Simulation summary

r2SCAN meta-GGA run on NaBiWMoO8 in I-4 finished: electron density of states mass = 4.8 m_e, effective density of conduction states at 300 K = 2.6e+20 per cm³, distance to the next conduction band = 0.31 eV, hole mass = 1.7 m_e, hole density of states mass = 3.6 m_e, effective density of valence states at 300 K = 1.7e+20 per cm³
r²SCAN+rVV10 run on LaY3Te6 in P21/m finished: electron density of states mass = 1.2 m_e, effective density of conduction states at 300 K = 3.2e+19 per cm³, distance to the next conduction band = 0.27 eV, hole mass = 0.46 m_e, hole density of states mass = 0.61 m_e, effective density of valence states at 300 K = 1.2e+19 per cm³
r²SCAN+rVV10 run on YAsOSe2 in P4/nmm finished: electron density of states mass = 1.3 m_e, effective density of conduction states at 300 K = 3.6e+19 per cm³, distance to the next conduction band = 0.00 eV, hole mass = 0.047 m_e, hole density of states mass = 0.49 m_e, effective density of valence states at 300 K = 8.6e+18 per cm³
r2SCAN meta-GGA run on YAlGeO5 in C2/c finished: electron density of states mass = 0.45 m_e, effective density of conduction states at 300 K = 7.6e+18 per cm³, distance to the next conduction band = 1.16 eV, hole mass = 3.1 m_e, hole density of states mass = 5.4 m_e, effective density of valence states at 300 K = 3.1e+20 per cm³